formula; space group; case; method; remark; result; measured
AuCuAl2; P2_1/m; (100) face, 6.2 Å thick; DFT (PBEsol); -; density of electronic states g(E) within roughly 0.2 eV on either side of the Fermi level 0.331 states/eV per atom; -
rhombohedral indium sesquioxide; -; (0001) face, 9.7 Å thick; PBEsol+D3; -; surface energy 1.4 J/m2; -
gallium antimonide-I; -; (110) face, 8.6 Å thick; DFT (PBEsol); -; surface energy 0.6 J/m2; -
Ag4BrClI2; I4mm; -; PBE0@PBE; -; theoretical minimum vertical band gap 2.813 eV; -
rock-salt NaCl; Fm-3m; (110) face, 11.9 Å thick; PET-OMat-S (machine-learned potential); -; surface energy 0.3 J/m2; NaCl (Fm-3m): surface energy 0.3 J/m² (experimental)
TaNbCN; Pmm2; neutral tantalum vacancy (next to 4 C and 2 N), simulation box of 32 atoms; DFT (r2SCAN); -; density of electronic states g(E) within roughly 0.4 eV on either side of the Fermi level 0.446 states/eV per atom; -
MgHgI4; P2_1/m; sheet, 2L; PBE+D3(BJ); -; electron band mass 0.37 mₑ; -
InAg3O2; R-3m; substitutional mercury impurity at the indium site, site fraction 1/4; DFT (r2SCAN); doubtful: it includes the strain energy of another functional's geometry; ΔE_sub 0.6 eV; -